Q: What does r²SCAN give for a beryllium–vacancy defect pair (Be_Al–V_As) in zinc-blende AlAs [#216] (charge state 0) (remark: such values missed their lab check; one k-point can split like atoms by about 0.3 eV)?
A: The mean initial-state As 3d binding energy shift of 3 atoms at 2.8 Å from the defect centre, relative to the pristine crystal is -0.16 eV and the mean initial-state As 3d binding energy shift of 6 atoms at 4.2 Å from the defect centre, relative to the pristine crystal is 0.09 eV.

Task: estimate the r²SCAN result for a tin–zinc defect pair (Sn_In–Zn_Ga) in CuAu-I ordered In0.5Ga0.5As (alternating In and Ga (001) planes (real alloy largely random), charge state 0) (remark: such values missed their lab check; one k-point can split like atoms by about 0.3 eV).
Answer: initial-state As 3d core-level binding energy shift relative to the pristine crystal for an atom 4.5 Å from the defect center 0.37 eV